Computed values

orthorhombic La4Ni3Ge8 (Pmm2, no. 25) was studied in r2SCAN meta-GGA, where its Ge 4s orbital occupancy per atom equals 1.4, its centre of gravity of the occupied Ge 4s states with respect to the Fermi energy equals -8.51 eV, its Ge 4p orbital occupancy per atom equals 2.8 and its centre of gravity of the occupied Ge 4p states with respect to the Fermi energy equals -2.80 eV. Within r2SCAN meta-GGA, V4FeRh (P4/mmm) is found to have a V 3d orbital occupancy per atom of 3.9, a centre of gravity of the occupied V 3d states with respect to the Fermi energy of -1.95 eV, a Fe 3d orbital occupancy per atom of 6.7, a centre of gravity of the occupied Fe 3d states with respect to the Fermi energy of -2.94 eV, a Rh 4d orbital occupancy per atom of 8.3 and a centre of gravity of the occupied Rh 4d states with respect to the Fermi energy of -3.75 eV. La2PdAgZn4 (Amm2) was studied in r2SCAN meta-GGA, where its Ag 4d orbital occupancy per atom equals 9.7, its centre of gravity of the occupied Ag 4d states with respect to the Fermi energy equals -5.49 eV, its Zn 3d orbital occupancy per atom equals 10 and its centre of gravity of the occupied Zn 3d states with respect to the Fermi energy equals -7.36 eV. Within r2SCAN meta-GGA, tetragonal Ba5Mg4Ga (P4/mmm, no. 123) is found to have a Ba 5p orbital occupancy per atom of 6.0, a centre of gravity of the occupied Ba 5p states with respect to the Fermi energy of -14.20 eV, a Ga 4s orbital occupancy per atom of 1.8, a centre of gravity of the occupied Ga 4s states with respect to the Fermi energy of -5.53 eV, a Ga 4p orbital occupancy per atom of 2.8 and a centre of gravity of the occupied Ga 4p states with respect to the Fermi energy of -0.89 eV. tetragonal Na2HgSe2 (I4/mmm, no. 139) was studied in r2SCAN+rVV10, where its Hg 5d orbital occupancy per atom equals 9.9, its occupied Hg 5d band centre relative to the VBM equals -7.01 eV, its Se 4p orbital occupancy per atom equals 5.1 and its occupied Se 4p band centre relative to the VBM equals -1.58 eV. rhombohedral Zr8C3ON3 (R-3m, no. 166) was studied in r2SCAN meta-GGA, where its Zr 4d orbital occupancy per atom equals 2.6, its centre of gravity of the occupied Zr 4d states with respect to the Fermi energy equals -3.55 eV, its C 2p orbital occupancy per atom equals 3.3, its centre of gravity of the occupied C 2p states with respect to the Fermi energy equals -3.52 eV, its O 2p orbital occupancy per atom equals 4.8 and its centre of gravity of the occupied O 2p states with respect to the Fermi energy equals -7.71 eV. Y5Sb4Te (I4/mmm) was studied in r2SCAN+rVV10, where its Y 4d orbital occupancy per atom equals 2.0, its centre of gravity of the occupied Y 4d states with respect to the Fermi energy equals -3.07 eV, its Sb 5s orbital occupancy per atom equals 1.5, its centre of gravity of the occupied Sb 5s states with respect to the Fermi energy equals -9.56 eV, its Sb 5p orbital occupancy per atom equals 3.9 and its centre of gravity of the occupied Sb 5p states with respect to the Fermi energy equals -2.68 eV. tetragonal SrLaIr4Ge4 (P4/mmm, no. 123) was studied in r2SCAN meta-GGA, where its Ge 4s orbital occupancy per atom equals 1.4, its centre of gravity of the occupied Ge 4s states with respect to the Fermi energy equals -9.65 eV, its Ge 4p orbital occupancy per atom equals 2.9 and its centre of gravity of the occupied Ge 4p states with respect to the Fermi energy equals -4.13 eV. Within r2SCAN+rVV10, monoclinic C14H13NO4S (P21, no. 4) is found to have a N 2p orbital occupancy per atom of 3.9, an occupied N 2p band centre relative to the VBM of -5.15 eV, a S 3p orbital occupancy per atom of 1.6 and an occupied S 3p band centre relative to the VBM of -7.65 eV. tetragonal ordered BaMg2In1.5Ga0.5 (P-4m2, no. 115) was studied in r2SCAN meta-GGA, where its Ba 5p orbital occupancy per atom equals 6.0, its centre of gravity of the occupied Ba 5p states with respect to the Fermi energy equals -13.71 eV, its In 5s orbital occupancy per atom equals 1.6, its centre of gravity of the occupied In 5s states with respect to the Fermi energy equals -5.29 eV, its In 5p orbital occupancy per atom equals 3.3 and its centre of gravity of the occupied In 5p states with respect to the Fermi energy equals -1.40 eV. Within r2SCAN+U, tetragonal NpPu4O10 (I4/m, no. 87) is found to have a Pu 5f orbital occupancy per atom of 4.7, an occupied Pu 5f band centre relative to the VBM of -1.80 eV, an O 2p orbital occupancy per atom of 4.7 and an occupied O 2p band centre relative to the VBM of -3.15 eV. Fe2NiIr5 (I4/mmm) was studied in r2SCAN meta-GGA, where its Fe 3d orbital occupancy per atom equals 6.5, its centre of gravity of the occupied Fe 3d states with respect to the Fermi energy equals -3.57 eV, its Ni 3d orbital occupancy per atom equals 8.8, its centre of gravity of the occupied Ni 3d states with respect to the Fermi energy equals -2.01 eV, its Ir 5d orbital occupancy per atom equals 8.0 and its centre of gravity of the occupied Ir 5d states with respect to the Fermi energy equals -3.49 eV. CdCo3P8O24 (C2) was studied in r2SCAN+U, where its Cd 4d orbital occupancy per atom equals 9.9, its occupied Cd 4d band centre relative to the VBM equals -6.17 eV, its Co 3d orbital occupancy per atom equals 7.1, its occupied Co 3d band centre relative to the VBM equals -2.22 eV, its P 3p orbital occupancy per atom equals 1.1 and its occupied P 3p band centre relative to the VBM equals -6.50 eV. Within r2SCAN meta-GGA, Rb2Li2ThO4 (C2/m) is found to have a Rb 4p orbital occupancy per atom of 5.9, an occupied Rb 4p band centre relative to the VBM of -10.38 eV, a Th 6d orbital occupancy per atom of 1.5, an occupied Th 6d band centre relative to the VBM of -2.08 eV, a Th 5f orbital occupancy per atom of 0.7 and an occupied Th 5f band centre relative to the VBM of -0.97 eV. C6H9NO3 (Pca21) was studied in r2SCAN+rVV10, where its N 2p orbital occupancy per atom equals 3.8 and its occupied N 2p band centre relative to the VBM equals -4.76 eV. monoclinic Ba6IrBi2 (P21/c, no. 14) was studied in r2SCAN+rVV10, where its Bi 6p orbital occupancy per atom equals 4.9 and its centre of gravity of the occupied Bi 6p states with respect to the Fermi energy equals -1.86 eV. Within r2SCAN meta-GGA, orthorhombic Ca2MnCrN4 (Pmmn, no. 59) is found to have a Mn 3d orbital occupancy per atom of 5.3, a centre of gravity of the occupied Mn 3d states with respect to the Fermi energy of -3.15 eV, a Cr 3d orbital occupancy per atom of 4.3, a centre of gravity of the occupied Cr 3d states with respect to the Fermi energy of -4.60 eV, a N 2p orbital occupancy per atom of 4.3 and a centre of gravity of the occupied N 2p states with respect to the Fermi energy of -3.77 eV. Nb5VRu2 (I4/mmm) was studied in r2SCAN meta-GGA, where its Nb 4d orbital occupancy per atom equals 4.2, its centre of gravity of the occupied Nb 4d states with respect to the Fermi energy equals -2.37 eV, its V 3d orbital occupancy per atom equals 3.9, its centre of gravity of the occupied V 3d states with respect to the Fermi energy equals -1.31 eV, its Ru 4d orbital occupancy per atom equals 7.2 and its centre of gravity of the occupied Ru 4d states with respect to the Fermi energy equals -3.08 eV. Within r2SCAN meta-GGA, RbIF2 (R-3m) is found to have a Rb 4p orbital occupancy per atom of 6.0, an occupied Rb 4p band centre relative to the VBM of -9.19 eV, an I 5p orbital occupancy per atom of 4.4, an occupied I 5p band centre relative to the VBM of -1.27 eV, a F 2p orbital occupancy per atom of 5.7 and an occupied F 2p band centre relative to the VBM of -3.74 eV. orthorhombic LaGaAl2 (Cmcm, no. 63) was studied in r2SCAN meta-GGA, where its Ga 4p orbital occupancy per atom equals 2.1, its centre of gravity of the occupied Ga 4p states with respect to the Fermi energy equals -2.88 eV, its Al 3p orbital occupancy per atom equals 2.0 and its centre of gravity of the occupied Al 3p states with respect to the Fermi energy equals -3.07 eV. Within r2SCAN meta-GGA, Sc3HfRh4 (R-3m) is found to have a Sc 3d orbital occupancy per atom of 1.8, a centre of gravity of the occupied Sc 3d states with respect to the Fermi energy of -2.91 eV, a Hf 5d orbital occupancy per atom of 2.8, a centre of gravity of the occupied Hf 5d states with respect to the Fermi energy of -3.32 eV, a Rh 4d orbital occupancy per atom of 8.4 and a centre of gravity of the occupied Rh 4d states with respect to the Fermi energy of -3.20 eV. Within r2SCAN meta-GGA, orthorhombic LaNi5Ge3 (Cmcm, no. 63) is found to have a La 5d orbital occupancy per atom of 2.2, a centre of gravity of the occupied La 5d states with respect to the Fermi energy of -2.79 eV, a La 4f orbital occupancy per atom of 0.2, a centre of gravity of the occupied La 4f states with respect to the Fermi energy of -1.83 eV, a Ni 3d orbital occupancy per atom of 8.9 and a centre of gravity of the occupied Ni 3d states with respect to the Fermi energy of -2.10 eV. tetragonal Ba2Ga3Ge5 (P-4m2, no. 115) was studied in r2SCAN meta-GGA, where its Ge 4s orbital occupancy per atom equals 1.5, its centre of gravity of the occupied Ge 4s states with respect to the Fermi energy equals -8.44 eV, its Ge 4p orbital occupancy per atom equals 2.8 and its centre of gravity of the occupied Ge 4p states with respect to the Fermi energy equals -3.52 eV. Within r2SCAN meta-GGA, tau-boride Nb2Co21B6 is found to have a Nb 4d orbital occupancy per atom of 4.3, a centre of gravity of the occupied Nb 4d states with respect to the Fermi energy of -3.22 eV, a Co 3d orbital occupancy per atom of 7.8, a centre of gravity of the occupied Co 3d states with respect to the Fermi energy of -2.58 eV, a B 2p orbital occupancy per atom of 2.9 and a centre of gravity of the occupied B 2p states with respect to the Fermi energy of -4.68 eV. tetragonal Sc5SbTe4 (I4/m, no. 87) was studied in r2SCAN+rVV10, where its Te 5s orbital occupancy per atom equals 1.7, its centre of gravity of the occupied Te 5s states with respect to the Fermi energy equals -12.89 eV, its Te 5p orbital occupancy per atom equals 4.7 and its centre of gravity of the occupied Te 5p states with respect to the Fermi energy equals -4.57 eV. Within r2SCAN meta-GGA, tetragonal RbKCaF4 (I4mm, no. 107) is found to have a Rb 4p orbital occupancy per atom of 6.0, an occupied Rb 4p band centre relative to the VBM of -7.21 eV, a K 3p orbital occupancy per atom of 6.0, an occupied K 3p band centre relative to the VBM of -10.13 eV, a F 2p orbital occupancy per atom of 5.8 and an occupied F 2p band centre relative to the VBM of -0.74 eV. Within r2SCAN meta-GGA, orthorhombic Sc4GaBiO (Cmcm, no. 63) is found to have a Bi 6s orbital occupancy per atom of 1.6, a centre of gravity of the occupied Bi 6s states with respect to the Fermi energy of -12.05 eV, a Bi 6p orbital occupancy per atom of 3.9, a centre of gravity of the occupied Bi 6p states with respect to the Fermi energy of -3.58 eV, an O 2p orbital occupancy per atom of 4.9 and a centre of gravity of the occupied O 2p states with respect to the Fermi energy of -6.80 eV. orthorhombic LaTiS3 (Pnma, no. 62) was studied in r2SCAN meta-GGA, where its La 5d orbital occupancy per atom equals 1.8, its La 4f orbital occupancy per atom equals 0.2, its occupied La 4f band centre relative to the VBM equals -2.70 eV, its Ti 3d orbital occupancy per atom equals 2.7, its occupied Ti 3d band centre relative to the VBM equals -2.82 eV and its S 3p orbital occupancy per atom equals 4.6. B11 TiAg was studied in r2SCAN meta-GGA, where its Ti 3d orbital occupancy per atom equals 2.9, its centre of gravity of the occupied Ti 3d states with respect to the Fermi energy equals -1.40 eV, its Ag 4d orbital occupancy per atom equals 9.8 and its centre of gravity of the occupied Ag 4d states with respect to the Fermi energy equals -5.15 eV. Within r2SCAN+U, monoclinic K3Ta2MoO9 (C2/m, no. 12) is found to have an O 2p orbital occupancy per atom of 4.9 and an occupied O 2p band centre relative to the VBM of -3.51 eV. tetragonal TmTi2Ga4 (I4/mmm, no. 139) was studied in r2SCAN meta-GGA, where its Tm 5d orbital occupancy per atom equals 2.2, its centre of gravity of the occupied Tm 5d states with respect to the Fermi energy equals -2.37 eV, its Ti 3d orbital occupancy per atom equals 2.9, its centre of gravity of the occupied Ti 3d states with respect to the Fermi energy equals -1.53 eV, its Ga 4s orbital occupancy per atom equals 1.1 and its centre of gravity of the occupied Ga 4s states with respect to the Fermi energy equals -6.82 eV. Within r2SCAN meta-GGA, tetragonal CaIr2Zn4 (I4/mmm, no. 139) is found to have an Ir 5d orbital occupancy per atom of 8.5, a centre of gravity of the occupied Ir 5d states with respect to the Fermi energy of -2.62 eV, a Zn 3d orbital occupancy per atom of 10 and a centre of gravity of the occupied Zn 3d states with respect to the Fermi energy of -7.52 eV.